Computed values

orthorhombic CuPtZr₄ (space group Cmmm)
functional: r2SCAN
average Bader volume per Zr atom: 17.6 Å³
average Bader volume per Pt atom: 26.7 Å³
average Bader volume per Cu atom: 18.6 Å³